Formula	Symmetry	Case	Theory	Remark	Result
chloranil (C6Cl4O2)	-	-0.75% (001) biaxial strain	r2SCAN+rVV10	doubtful	electron effective mass m* 3.44 m₀
Ca2CuAgMnO2S2	No. 119	-	PBEsol+SOC	-	DOS near EF (about ±0.2 eV) 0.368 states/eV per atom; largest atomic spin magnetic moment 3.520 μB; maximum absolute m_orb over all atomic sites 0.008 μB
Co5Si6	Immm	-	PBEsol	-	lowest zone-centre optic mode frequency (negative when imaginary) 129.3 1/cm
Co3Zn2B2	Cmmm	on the lattice of Co3Al2B2	HISS	-	calculated band gap 0.00 eV
PrScOS2	No. 129	-	r2SCAN	doubtful: the cell isn't fully relaxed	net magnetic moment μ 0.38 μ_B/atom
HfTiCu	No. 129	+1.5% biaxial (110) strain at constant perpendicular cell length	PET-MAD-S 1.6 (machine-learned potential)	-	total energy per atom referenced to zero strain 5.807 meV atom⁻¹; direction-averaged in-plane stress σip (positive for tension) 3.621 GPa
CaPbC2O6	No. 148	-	SCAN	-	volume 13.4 A^3/atom
Sc2NiCu2	No. 139	-	HSE06	-	lowest zone-centre optic mode frequency (negative when imaginary) 118.8 1/cm
Zr2Mn	I4/mmm	-	r2SCAN	-	DOS near EF (about ±0.2 eV) 1.128 states/eV per atom; mean carrier speed at the Fermi energy 2.869 10⁵ m/s
RbAgC2	No. 131	-	LDA	doubtful: it relaxed to a cell whose proportions differ from the given one's by over 8%	hole effective mass (harmonic mean over directions) 1.857 m₀
WPd2Pt	I4/mmm	-	EAM (force field)	without LO-TO splitting	highest optical phonon frequency at Γ 186 1/cm
PbSnSe2	Amm2	-	r2SCAN+rVV10	-	maximum first-shell Pb–neighbour separation r_max 3.054 Å
Y2CoIr2Au	No. 12	-	r2SCAN	-	net magnetic moment μ 0.32 μ_B/atom
Al5As4Bi	I-4	-	HSE06	-	bulk modulus B0 69 GPa
MgAu2CoC	No. 123	in the MgRh2CoC lattice	r2SCAN	-	DOS near EF (about ±0.2 eV) 0.410 states/eV per atom; near-EF spin polarization -60.24 %; G_VRH 64.79 GPa; VRH-averaged elastic modulus E 180.9 GPa; C11 539.6 GPa; C12 241.4 GPa
B19 MoIr	No. 51	-	TPSS	-	DOS near EF (about ±0.2 eV) 0.678 states/eV per atom; mean carrier speed at the Fermi energy 5.450 10⁵ m/s
Cd3Zn2STe4	No. 8	-	HSE06	-	calculated band gap 1.58 eV
Fe2MnPd	No. 225	pressure: 15 GPa	PBEsol+SOC	-	calculated band gap 0.00 eV
Cu3AgPb2S4Se2	No. 1	-	PET-OMat-S (machine-learned potential)	-	bulk modulus B0 54 GPa
MoSnSe4	No. 44	-	r2SCAN+rVV10	-	net magnetic moment μ 0.25 μ_B/atom
NbMoW2Ru4Co8	No. 107	-	PBEsol	-	volume 12.2 A^3/atom
Th4N2Bi2SO	No. 21	+1.5% biaxial (100) strain at constant perpendicular cell length	PBEsol	-	total energy per atom referenced to zero strain 5.865 meV atom⁻¹; direction-averaged in-plane stress σip (positive for tension) 2.807 GPa
Pb3ZrTiSnO9	No. 8	-	mBJ	-	hole effective mass (harmonic mean over directions) 0.839 m₀
Ga2O3	No. 12	-	r2SCAN	doubtful	hole effective mass (harmonic mean over directions) 2.144 m₀